Calculated properties

HSE06 (partly with r²SCAN force constants) + T-matrix and Boltzmann transport run on β-Si3N4 (P63/m, hexagonal), Ga at the Si position (Ga_Si), charge state -1, free-carrier scattering neglected, defect concentration 1 × 10²⁰ cm⁻³, directionally averaged (remark: the same calculation in r2SCAN missed its lab check on dopants that give free carriers; the defect's scattering is probably a little low; this method makes the pure crystal's conductivity far too high) finished: lattice thermal conductivity κ_L at 300 K for a boundary mean free path of 20 nm = 18.0 W/m·K, lattice thermal conductivity κ_L at 300 K for a boundary mean free path of 100 nm = 34.0 W/m·K, lattice thermal conductivity κ_L at 300 K for a boundary mean free path of 1000 nm = 59.0 W/m·K
r²SCAN ΔSCF on r²SCAN+rVV10 geometries run on gaseous tetraethoxohafnium (Hf(OEt)4), Hf atom (bonded to 4 O), molecule in vacuo (remark: its lab check passed, but lacked some of these elements; less sure for a transition metal in a compound) finished: Hf 4f7/2 CLS relative to Hf coordinated to 4 Cl in an isolated HfCl4 molecule = -2.92 eV, Hf 4f7/2 CLS in the initial-state approximation, relative to Hf bonded to 4 Cl in an isolated HfCl4 molecule = -3.06 eV, Hf 4f7/2 BE shift due to final-state effects, referenced to Hf with 4 bonded Cl neighbors in HfCl4 vapor = 0.14 eV
HSE06 run on diamond cubic Si, substitutional Cd impurity (Cd_Si), energetically preferred configuration in each charge state (remark: the spin is unsure) finished: CTL (+1/0) referenced to the valence band edge, cell volume changed hydrostatically by -1.5% = 0.193 eV, CTL (+1/0) referenced to the valence band edge, cell volume changed hydrostatically by +1.5% = 0.210 eV, thermodynamic transition level (+1/0) relative to the valence band maximum, uniaxial stress along [110] giving -1% strain, energetically preferred orientation = 0.095 eV, thermodynamic transition level (+1/0) relative to the valence band maximum, uniaxial stress along [110] giving +1% strain, energetically preferred orientation = 0.114 eV
LAK with a full core hole on r²SCAN geometries run on amorphous InGaZnO4 with a low mass density of 5.53 g cm⁻³, O atom (neighbours Ga at 1.83 Å (which has 4 O), In at 2.13 Å (5 O), In at 2.13 Å (5 O)), quenched structure 4, no defects, broadening of 1 eV, energy axis shifted so the ZnO peak matches experiment (remark: not checked against measurements; a learned potential made the glass) finished: O K-edge absorption cross section at the 1st of 3 peaks = 1.04 Mb, cross section at the 2nd of 3 maxima in the O K-edge NEXAFS = 0.89 Mb, O K-edge XANES intensity at the top of peak 3 of 3 (as a cross section) = 0.38 Mb
RPBE on r²SCAN geometries run on Zn_Ta substitutional defect in amorphous Ta2N, averaged over the different sites (remark: not checked against measurements; a learned potential made the glass) finished: substitutional defect formation energy (bulk Zn and bulk Ta reservoirs) = 1.51 eV
a collision-limit estimate on PBE0-D3(BJ) run on gas-phase reaction W(NtBu)2H2 → W(NtBu)2H + H (remark: not checked against measurements) finished: maximum possible log10 k∞ at 200 °C, k∞ in s⁻¹ = -19.3, maximum possible log10 k∞ at 300 °C, k∞ in s⁻¹ = -13.0, maximum possible log10 k∞ at 400 °C, k∞ in s⁻¹ = -8.5
ωB97X-D3(BJ) run on gaseous InCl(NH2)2, name: diamidochloroindium finished: ZPE correction = 1.398 eV, ω_min (harmonic) = 104 1/cm, highest normal-mode frequency (harmonic) = 3692 1/cm
rev-vdW-DF2 run on the reaction SiBr2I* → SiBr2* + I* on Si-terminated tetragonal MoSi2(112) (remark: this method missed its lab check; the saddle is mainly another motion than the bond's breaking) finished: activation energy from the adsorbed reactant = 0.03 eV
ωB97M-V//ωB97X-D3(BJ) run on precursor complex for gas-phase conversion of Si(OCH3)3(CH2CH2CH3) and Si(O)(OSiH3)3 into Si(OCH3)3(CH2CHCH3) and Si(OH)(OSiH3)3, doublet; second reactant: a molecular model of a non-bridging oxygen, which is an Si-O radical; surface modeled: silica (remark: not checked against measurements) finished: H_rel (298 K, separated reactants as zero) = -46.5 kJ/mol
HSE06 (relaxed in HSE06) + transition-state theory with r²SCAN prefactors run on V_O defect in amorphous In-Zn oxide, In/Zn = 1/3, model 3 (153 atoms/cell) (remark: a learned potential made the glass; not checked against measurements; the highest saddle's energy is only estimated) finished: defect diffusivity at 100 °C in charge state +2, as log10(D in cm²/s) = -23.6, defect diffusivity at 200 °C in charge state +2, as log10(D in cm²/s) = -18.9, defect diffusivity at 300 °C in charge state +2, as log10(D in cm²/s) = -15.8, defect diffusivity at 400 °C in charge state +2, as log10(D in cm²/s) = -13.6
transition-state theory on rev-vdW-DF2//r²SCAN+rVV10 run on amorphous Al2O3 with 7.2 OH per nm², reaction O-H* + WCl5 → O-WCl4* + HCl at a full inhibitor layer of acetic acid (bound by AcOH + OH* → C2H3O2* + H2O; 5.4 per nm²), 1.11 nm² cell, gas at 10 Pa (remark: not checked against measurements; a surface atom is drawn up, over an unknown barrier; an unconfirmed saddle; one patch of a glass that a learned potential made; other bonds change too; the reference layer relaxed to a lower form; the slab has a lower form; with estimated vibrations) finished: Arrhenius activation energy referenced to the adsorbed state at 400 °C = 2.77 eV, base-10 logarithm of the unimolecular rate constant from the adsorbed state in s⁻¹ at 400 °C = -6.9, log10 of the fraction of impinging molecules that react at 400 °C = -18.0
rev-vdW-DF2 run on adsorbed CHCCO on Cu(111) finished: net atoms-in-molecules (AIM) charge of the adsorbate = -0.63 e, work-function difference between the surface with and without the adsorbate, one adsorbate per 0.9 nm² = -0.24 eV, largest harmonic frequency of the adsorbed species = 2984 1/cm
RPBE run on self-adatom on the (110) surface of face-centered cubic aluminum, bulk-truncated surface, enlarged supercell with 160 sites (remark: not checked against measurements; this ideal face wouldn't be stable in equilibrium) finished: energy of formation relative to the bulk = 0.14 eV
r²SCAN with semicore states run on amorphous 3:2:1 indium-gallium-zinc oxide, In atom (bonded to 6 O at 2.08 to 2.46 Å), pristine, quenched model 1 (remark: such values missed their lab check, which had only other elements; a learned potential made the glass) finished: quadrupole coupling constant C_Q of ¹¹⁵In = 282 MHz
optB88-vdW//rev-vdW-DF2 run on cleavage of chlorine from surface-bound SiH2Cl, with SiH2 and Cl both staying adsorbed, on NiSi2(111) terminated by silicon (remark: the same calculation in rev-vdW-DF2 missed its lab check) finished: activation energy from the adsorbed reactant = 0.71 eV
RPBE ΔSCF on r²SCAN+rVV10 geometries run on uncovered (0001) face of ruthenium, surface Ru atom (bonded to 2 H and 9 Ru; level with the adsorbate-free surface's top heavy atom) beside the adsorbed product of the step SiH2Cl* → SiH2* + Cl* (earlier: SiH2Cl2 dissociates at its bond to Cl), adsorbed at a surface density of 0.99 × 10¹⁴ per cm² (remark: its lab check passed, but had no case like this; two H had left the Si atom beforehand, which the equation doesn't show; the product may have lower forms) finished: Ru 3d5/2 BE (vs. E_F, one-point calibration to experiment) = 279.76 eV, E_B(Ru 3d5/2) − E_B(substrate Ru 3d5/2) = -0.23 eV
r2SCAN run on additional molybdenum atom in the amorphous WN matrix, optimized from starting points in the largest free-volume pockets, avg. over sites (remark: a learned potential made the glass) finished: Bader effective charge of Mo at its stable site, positive for electron loss = 1.21 e, QTAIM atomic volume of Mo at the equilibrium position = 13.0 Å³, μ(Mo) at the equilibrium site = 0.0 μ_B, nearest-neighbour distance from Mo at its equilibrium position = 2.04 angstrom
PBEsol (partly with r²SCAN force constants) + T-matrix and Boltzmann transport run on cubic In2O3, B at the In position (B_In), B displaced from the C2 In site (B_i–V_In-like), q = 0, 1×10²⁰ defects/cm³ (remark: the same calculation in r2SCAN missed its lab check) finished: mean phonon-defect scattering rate at 0.5 THz (mass perturbation only) = 0.014 ns⁻¹, mean phonon-defect scattering rate at 1 THz (mass perturbation only) = 0.20 ns⁻¹, mean phonon-defect scattering rate at 1.5 THz (mass perturbation only) = 0.92 ns⁻¹, mean phonon-defect scattering rate at 2 THz (mass perturbation only) = 2.7 ns⁻¹, mean phonon-defect scattering rate at 3 THz (mass perturbation only) = 11 ns⁻¹, mean phonon-defect scattering rate at 4 THz (mass perturbation only) = 34 ns⁻¹
RPBE run on Ir (Fm-3m, cubic), under [111] uniaxial compressive stress (remark: past the first instability in r2SCAN) finished: compressive load per unit instantaneous area at 10% axial shortening = 74.0 GPa, compressive load per unit instantaneous area at 12% axial shortening = 86.8 GPa, compressive load per unit instantaneous area at 14% axial shortening = 93.7 GPa, compressive load per unit instantaneous area at 14.6% axial shortening = 94.1 GPa, compressive load per unit instantaneous area at 16% axial shortening = 92.2 GPa, compressive load per unit instantaneous area at 18% axial shortening = 34.4 GPa
HSE06 on r²SCAN geometries run on amorphous 1:4:1 indium-gallium-zinc oxide, O vacancy (charge +1; the missing O was bonded to 1 In and 2 Ga; nearest metals Ga at 1.7 Å, Ga at 2.2 Å, In at 2.5 Å, Ga at 3.1 Å and Ga at 3.4 Å) (remark: not checked against measurements; a learned potential made the glass; this form is never the stable one in HSE06) finished: standard deviation of the full EPR spectrum due to In, Ga and H hyperfine splittings = 103.6 mT, rms EPR linewidth ΔB_rms (whole pattern, In, Ga and H hyperfine structure, top-contributing nucleus left out) = 5.8 mT, normalized participation ratio of the spin density (~170-atom cell) = 0.025
r²SCAN+rVV10 run on TMA/RuAl(110) (clean surface), associative (non-dissociative) adsorption at 1.00 nm⁻² (remark: this method missed its lab check) finished: adsorption energy relative to ½ Al2Me6 = -1.59 eV
PBEsol on r²SCAN geometries run on additional indium atom in the amorphous Ta36Si14N50 matrix, optimized from starting points in the largest free-volume pockets, avg. over sites (remark: not checked against measurements; a learned potential made the glass; the glass settled further at some sites) finished: dissolution energy relative to bulk In = 1.18 eV
HSE06 on r²SCAN geometries run on GaAs (F-43m) with 6.25% of the Ga atoms replaced by Ge (1.4×10²¹ cm⁻³), without spin-orbit coupling, periodic arrangement of neutral dopant atoms, undoped bulk r2SCAN cell dimensions (remark: not checked against measurements) finished: E_V(doped) − E_V(undoped) with the host cores aligned = -0.058 eV, Bloch character retained by the valence band edge = 99 %, fraction of the valence band edge state on germanium = 1.2 %, ΔE_C on doping (host-core aligned) = -0.295 eV, Bloch spectral weight of the CB edge = 85 %, fraction of the conduction band edge state on germanium = 9.5 %
r²SCAN+rVV10 run on polar o-phase (Pca21) ZrO2(001) with RhAl(110) top and bottom contacts shorted together, 8 cation planes thick, CsCl-type RhAl strained to fit the film, abrupt single-domain model, polarization counted from cubic fluorite, at the interface that the polarization points toward (remark: not checked against measurements; the film reconstructed here) finished: interfacial Zr–Rh contact density (Zr in the film, Rh in the electrode) = 12.5 per nm², minimum d(Zr–Rh) across the interface (film Zr, electrode Rh) = 2.76 angstrom, average Zr(film)–Rh(electrode) contact distance = 3.09 angstrom, interfacial Zr–Al contact density (Zr in the film, Al in the electrode) = 13.8 per nm², minimum d(Zr–Al) across the interface (film Zr, electrode Al) = 2.94 angstrom, average Zr(film)–Al(electrode) contact distance = 3.16 angstrom